tetragonal Ba2Ga4Pd3Sn (P-4m2, #115) was studied in r²SCAN, where its density of states at the Fermi level equals 0.55 per eV per atom. tetragonal ordered EuCd0.5Zn0.5 (P4/mmm, #123) was studied in r²SCAN, where its density of states at the Fermi level equals 0.69 per eV per atom. Mg2Pt4Zn3 (C2/m) was studied in r²SCAN, where its density of states at the Fermi level equals 0.27 per eV per atom. tetragonal La2Si2Sn (P4/mbm, #127) was studied in r²SCAN, where its density of states at the Fermi level equals 0.48 per eV per atom.